## a-InGaZnO4 obtained at a quenching rate of 3 K ps⁻¹, In atom (bonded to 6 O at 2.04 to 2.40 Å), pristine structure from quench run 1
HSE06 on r²SCAN geometries results
remark: such values missed their lab check, which had only other elements; a learned potential made the glass; the sign means little, as η is near 1
¹¹⁵In quadrupolar coupling constant C_Q: -223 MHz